Calculated properties

a cluster of 6 Ta atoms on the bare TiN(100) surface (lowest-lying isomer found, unreacted with the support) was studied in DFT-PBEsol (remark: the same calculation in r2SCAN+rVV10 missed its lab check; a larger cell may hold a lower, longer shape), where its binding energy per atom relative to isolated adatoms (positive = bound) equals 2.50 eV, its E_detach (one atom to an isolated adatom) equals 3.55 eV, its formation energy per atom relative to the bulk metal equals 1.70 eV, its binding energy per atom relative to free atoms (positive = bound) equals 7.23 eV, its dissociation energy into adsorbed 4-atom and 2-atom clusters equals 2.79 eV and its dissociation energy into adsorbed 3-atom and 3-atom clusters equals 4.63 eV.
Within RPBE, the junction of (110)-oriented bcc Mo with (111)-oriented fcc Ir (most stable of 3 small trial structures, stack order bottom-up, domain matching of 14:15 surface cells, strains within 1.1%, 11° in-plane rotation between close-packed directions, random site exchange of ~50% of atoms between the two interfacial planes) (remark: the same calculation in r2SCAN missed its lab check; the mixing is imposed, and needn't be stable) is found to have a W_adh for Mo (bottom)/Ir (top), incl. unmixing energy of 5.00 J m⁻².
the gas-phase dissociative electron attachment e⁻ + BH2(SiMe3) → BH2 + SiMe3⁻ was studied in r2SCAN-D4//ωB97X-D3(BJ) (remark: not checked against measurements), where its thermodynamic threshold (T = 0 K) equals 2.75 eV.
Within optB88-vdW//rev-vdW-DF2, CHNH2* → CHNH* + H* on the Si-terminated C54-TiSi2(111) surface (remark: the same calculation in rev-vdW-DF2 missed its lab check) is found to have a transition-state energy relative to the adsorbed reactant of 1.04 eV.